Calculated properties

InAl3PAs3 (P3m1), neutral As vacancy (site 2 of 3), 32-atom cell / r2SCAN (remark: doubtful: the moment doesn't fit the electron count, so bands are partly filled on this k-mesh) / total magnetic moment per cell: 0.779 μ_B / highest spin moment of any atom: 0.083 μ_B
Ge$_2$N$_8$Si$_3$Zr (#9), neutral silicon antisite on the germanium site (site 1 of 2), 28-atom cell / GW (G₀W₀@PBEsol) / calculated largest spacing between adjacent energy levels near the Fermi level: 4.555 eV / calculated occupied-unoccupied gap: 4.555 eV
(101) CoIrTa$_4$ surface (#124), 5.9 Å film / HSE06 / vacuum work function: 4.3 eV
Cd5ZnTe6 (Pm), P substituting for Te (site 5 of 6), 1 in 12 / PBEsol / calculated largest spacing between adjacent energy levels near the Fermi level: 0.712 eV / calculated occupied-unoccupied gap: 0.000 eV
Se$_6$TaTiZr (#146), isolated sheet, 1 layer / rVV10 / energy of cleavage: 0.4 J/m^2
Ta5Mn4Rh (P4/mmm) / PBEsol / average DOS within approximately ±0.2 eV of the Fermi level: 0.607 states/eV per atom / Voigt–Reuss–Hill shear modulus: 92.29 GPa / VRH Young's modulus: 247.3 GPa / C$_{11}$: 446.3 GPa / C$_{12}$: 129.2 GPa / C$_{13}$: 199.3 GPa
fcc iridium (#225) / v2-sregTM / average DOS within approximately ±0.2 eV of the Fermi level: 0.922 states/eV per atom / mean Fermi velocity ⟨v$_F$⟩: 7.791 10⁵ m/s
Cd4AsSe2I (I-42m), neutral I vacancy, 32-atom cell / r2SCAN / average outward displacement of the defect's nearest neighbors: 0.018 Å / displacement d$_{max}$ of the most displaced host atom: 0.050 Å
(11$\bar{2}$0) Fe$_2$MnNi surface (#166), 6.1 Å film / HISS / average DOS within approximately ±0.2 eV of the Fermi level: 0.221 states/eV per atom / near-E$_F$ spin polarization: 12.26 % / highest spin moment of any atom: 4.137 μ_B
Br$_2$ClCr (#12), isolated sheet, 2 layers / LDA / highest spin moment of any atom: 3.017 μ_B
CuHf$_4$Rh (#123) / PET-OMAD-S (machine-learned potential) / formation energy from the elements: -0.4 eV/atom
AsP, isolated sheet / HSE06 / E$_{vac}$ − E$_{CBM}$: 3.8 eV